Calculations on Sn2Te3 (C2/m) with optPBE-vdW yield an atomic volume of 33.5 Å^3/atom. Calculations on VCr3SeS5 (P1) with HSE06 (remark: not the ground state) yield a largest atomic spin magnetic moment of 3.107 μB. Calculations on K2MoO2S2 (C2/c) with SevenNet-l3i5 (machine-learned potential) (remark: without LO-TO splitting) yield a top zone-centre optical mode of 828 cm^-1. Calculations on AgNCO (Cmcm) with r²SCAN+D3(BJ) yield a frequency of the lowest Γ-point optical mode (negative values denote imaginary frequencies) of 21.73 cm^-1. With r2SCAN, we obtain for ordered RaFe2As0.5P1.5 (Amm2) an atomic volume of 18.9 Å^3/atom. Calculations on ZrSn2S4Se2 (P3m1) with DD-RSH-CAM yield a calculated energy band gap of 1.48 eV. With rigid-ion Morse (force field), we obtain for Zn2Zr3O8 (C2/m) (remark: without LO-TO splitting) a top zone-centre optical mode of 801 cm^-1. With optB86b-vdW, we obtain for ordered ScPt2Zn0.5Cd0.5 (Cmmm) (remark: doubtful: it includes the strain energy of another functional's geometry) an enthalpy of formation of -0.92 eV atom⁻¹. With r2SCAN, we obtain for MgCu2SiS2TeSe (P1) a mean interatomic distance between tellurium and its 4 nearest neighbouring atoms of 2.603 Å. Calculations on Ga5B2As4Sb3 (R3m) with LDA yield a DOS within ~0.4 eV of EF of 0.076 states/eV per atom. With HSE06, we obtain for β-Bi2Ti4O11 (-1% uniaxial strain parallel to [010]) a maximum distance from Ti to its first-shell neighbors of 2.292 Å and a mean strain normal to the load axis of 0.419 %. With PBEsol, we obtain for Pb4Bi2O (I4/mmm) a DOS within ~0.2 eV of EF of 0.244 states/eV per atom, a modulus of rigidity (Hill average) of 13.53 GPa, a Young's modulus E in the Hill approximation of 37.34 GPa, an elastic stiffness constant C11 of 91.77 GPa, an elastic stiffness constant C12 of 31.58 GPa and an elastic stiffness constant C13 of 29.80 GPa.